| formula | space group | theory | result |
|---|---|---|---|
| Sc5SbTe4 | No. 87 | r2SCAN | superconducting gap variation over the Fermi surface (r2SCAN) 55 %; clean-limit coherence length (r2SCAN) 267 nm; defect-free London length λL with the r2SCAN functional 56 nm; twice the first moment of the Eliashberg function α²F(ω) in r2SCAN 134 meV²; r2SCAN logarithmically averaged phonon energy ħω_log 13.1 meV; superconducting thermodynamic critical field Bc at T = 0 K 17 mT |
| Hf6CN5 | No. 12 | r2SCAN | superconducting gap variation over the Fermi surface (r2SCAN) 51 %; clean-limit coherence length (r2SCAN) 195 nm; defect-free London length λL with the r2SCAN functional 38 nm; twice the first moment of the Eliashberg function α²F(ω) in r2SCAN 983 meV²; r2SCAN logarithmically averaged phonon energy ħω_log 27.1 meV |
| ScOsB2 | No. 62 | r2SCAN | superconducting gap variation over the Fermi surface (r2SCAN) 42 %; intrinsic coherence length ξ0 71.1 nm; defect-free London length λL with the r2SCAN functional 121 nm; twice the first moment of the Eliashberg function α²F(ω) in r2SCAN 935 meV²; r2SCAN logarithmically averaged phonon energy ħω_log 27.8 meV |
| Zr5N6 | C2/m | r2SCAN | superconducting gap variation over the Fermi surface (r2SCAN) 23 %; clean-limit coherence length (r2SCAN) 39 nm; defect-free London length λL with the r2SCAN functional 58 nm; twice the first moment of the Eliashberg function α²F(ω) in r2SCAN 1294 meV²; r2SCAN logarithmically averaged phonon energy ħω_log 31.5 meV; pair-breaking current density in the absence of defects 77 MA/cm² |
| Hf2Zr2N3 | No. 12 | r2SCAN | superconducting gap variation over the Fermi surface (r2SCAN) 43 %; intrinsic coherence length ξ0 233 nm; defect-free London length λL with the r2SCAN functional 59 nm; twice the first moment of the Eliashberg function α²F(ω) in r2SCAN 694 meV²; r2SCAN logarithmically averaged phonon energy ħω_log 25.6 meV |
| La3Ni2B2N3 | No. 139 | r2SCAN | superconducting gap variation over the Fermi surface (r2SCAN) 69 %; clean-limit coherence length (r2SCAN) 360 nm; defect-free London length λL with the r2SCAN functional 57 nm; twice the first moment of the Eliashberg function α²F(ω) in r2SCAN 651 meV²; r2SCAN logarithmically averaged phonon energy ħω_log 26.7 meV; pair-breaking current density in the absence of defects 8.7 MA/cm² |
| ordered Ba0.5Ca0.5Cd2 | No. 191 | r2SCAN | superconducting gap variation over the Fermi surface (r2SCAN) 69 %; clean-limit coherence length (r2SCAN) 245 nm; defect-free London length λL with the r2SCAN functional 69 nm; product λ⟨ω²⟩ of EPC constant and mean square phonon frequency 54 meV²; r2SCAN logarithmically averaged phonon energy ħω_log 7.0 meV |
| Zr4N3 | No. 12 | r2SCAN | superconducting gap variation over the Fermi surface (r2SCAN) 48 %; clean-limit coherence length (r2SCAN) 398 nm; defect-free London length λL with the r2SCAN functional 60 nm; twice the first moment of the Eliashberg function α²F(ω) in r2SCAN 612 meV²; r2SCAN logarithmically averaged phonon energy ħω_log 27.8 meV |
| Tb3ReB7 | No. 63 | r2SCAN | superconducting gap variation over the Fermi surface (r2SCAN) 70 %; clean-limit coherence length (r2SCAN) 69 nm; defect-free London length λL with the r2SCAN functional 137 nm; twice the first moment of the Eliashberg function α²F(ω) in r2SCAN 924 meV²; r2SCAN logarithmically averaged phonon energy ħω_log 28.4 meV |
| SmPdGa | No. 62 | r2SCAN | superconducting gap variation over the Fermi surface (r2SCAN) 25 %; clean-limit coherence length (r2SCAN) 227 nm; defect-free London length λL with the r2SCAN functional 73 nm; twice the first moment of the Eliashberg function α²F(ω) in r2SCAN 78 meV²; Allen–Dynes logarithmic average frequency 8.8 meV |
| Ti2V3C4 | No. 12 | r2SCAN | superconducting gap variation over the Fermi surface (r2SCAN) 166 %; clean-limit coherence length (r2SCAN) 330 nm; defect-free London length λL with the r2SCAN functional 77 nm; twice the first moment of the Eliashberg function α²F(ω) in r2SCAN 974 meV²; r2SCAN logarithmically averaged phonon energy ħω_log 37.2 meV |
| orthorhombic Y3Ge5 | - | r2SCAN | superconducting gap variation over the Fermi surface (r2SCAN) 64 %; clean-limit coherence length (r2SCAN) 55 nm; defect-free London length λL with the r2SCAN functional 101 nm; twice the first moment of the Eliashberg function α²F(ω) in r2SCAN 171 meV²; r2SCAN logarithmically averaged phonon energy ħω_log 10.8 meV |